Calculated properties

KP$_{3}$O$_{8}$ [C2/m, no. 12] by r2SCAN → ⟨d⟩ from the K site to its 2 NNs 2.753 Å